Simulation summary

r2SCAN+rVV10 run on KTlPb2S3 (Cc) finished: crystal density = 6.01 g cm⁻³, E_coh = 3.40 eV/atom